Calculations on La7YSc8O24 (space group Cm) with HSE06 yield a calculated energy gap including spin-orbit interaction of 5.90 eV, a crystal density of 5.71 g cm⁻³ and a signed distance to the hull of all other phases (positive above) of 9 meV atom⁻¹.

Calculations on Gd12Nb3AsO28 (space group C2/m) with HSE06 yield a calculated energy gap including spin-orbit interaction of 4.45 eV.

Calculations on ZnBe15Te8S8 (space group C2) with r2SCANh yield a calculated energy gap including spin-orbit interaction of 2.98 eV, a crystal density of 4.16 g cm⁻³ and a signed distance to the hull of all other phases (positive above) of 88 meV atom⁻¹.

Calculations on Li3CuMg8In4S16 (space group Cm) with HSE06 yield a calculated energy gap including spin-orbit interaction of 2.94 eV.

Calculations on MgCd3Zn8Te12 (space group P1) with HSEsol yield a calculated energy gap including spin-orbit interaction of 1.76 eV, a crystal density of 5.62 g cm⁻³ and a signed distance to the hull of all other phases (positive above) of 7 meV atom⁻¹.

With r2SCANh, we obtain for Ca7PbTi16O40 (space group Fmm2) a calculated energy gap including spin-orbit interaction of 3.83 eV, a crystal density of 3.82 g cm⁻³ and a signed distance to the hull of all other phases (positive above) of 26 meV atom⁻¹.

With r2SCANh, we obtain for Ag8Cd15Ga8SnS32 (space group P1) a calculated energy gap including spin-orbit interaction of 1.65 eV, a crystal density of 4.68 g cm⁻³ and a signed distance to the hull of all other phases (positive above) of 15 meV atom⁻¹.

With HSEsol, we obtain for Cd7Zn8SnTe12Se4 (space group P1) a calculated energy gap including spin-orbit interaction of 0.90 eV, a crystal density of 5.75 g cm⁻³ and a signed distance to the hull of all other phases (positive above) of 57 meV atom⁻¹.

Calculations on Ba24Cr7MoO48 (space group Cm) with HSE06 yield a calculated energy gap including spin-orbit interaction of 1.87 eV.

With HSEsol, we obtain for Cu16Cd7SnSi8Se24S8 (space group Cm) a calculated energy gap including spin-orbit interaction of 1.60 eV, a crystal density of 5.26 g cm⁻³ and a signed distance to the hull of all other phases (positive above) of 18 meV atom⁻¹.

With r2SCANh, we obtain for Ag16InAl15Se8S24 (space group P1) a calculated energy gap including spin-orbit interaction of 2.81 eV, a crystal density of 4.26 g cm⁻³ and a signed distance to the hull of all other phases (positive above) of 11 meV atom⁻¹.

Calculations on Sc16Mo7PoO48 (space group Fmmm) with r2SCANh yield a calculated energy gap including spin-orbit interaction of 2.67 eV, a crystal density of 4.67 g cm⁻³ and a signed distance to the hull of all other phases (positive above) of 59 meV atom⁻¹.